Calculated properties

At the MS2 level, ordered In$_{0.5}$Ga$_{0.5}$AlO$_{3}$ in Cm (remark: doubtful: it includes the strain energy of another functional's geometry) shows a formation enthalpy of -2.44 eV/atom.
According to PBEsol, W$_{3}$ReO$_{12}$ in Pmm2 has a formation enthalpy of -2.07 eV/atom.
According to RPBE, ilmenite LiNbO$_{3}$ (remark: doubtful: it includes the strain energy of another functional's geometry) has a formation enthalpy of -2.47 eV/atom. In the lab, LiNbO3 (hexagonal, R3c) shows a formation enthalpy of -1365.2 kJ/mol (298 K).
According to SevenNet-0 (machine-learned potential), ordered Al$_{0.5}$In$_{0.5}$Sb in F$\bar{4}$3m has a formation enthalpy of -0.14 eV/atom.